Calculated properties

Formula; Space group; Functional; Remark; Computed energy gap [eV]
CoSbSe2S; #62; HSE; -; 0.94
CdSi2As2; I41/amd; HSE; -; 0.00
La2Mn3O9; #164; r²SCAN; -; 1.08
Li5AuO4; #82; r2SCANh; -; 3.70
Ta2CTe2; P-3m1; HSE; -; 0.00
CaPrMn2O6; #11; r²SCAN; 4f levels left out; 0.00
CsTlTiO3; #11; HSEsol; -; 3.82
NiRhIn2; #225; r²SCAN; -; 0.00
TlCu3S2; #12; HSE; -; 1.14
TlOs(PO4)2; #147; HSE; -; 2.31
BaTa2N4; #63; HSE; -; 1.15
LuMg2TaN4; #15; G0W0 with spin-orbit coupling; -; 2.35
Cs5CoCl4F4; #123; r2SCAN+U; -; 0.78
NaSi2BO6; #5; HSE; -; 7.40
Li2ZnHfO4; #119; PBE0; -; 5.28
CdGaAlTe4; #82; HSE; -; 1.99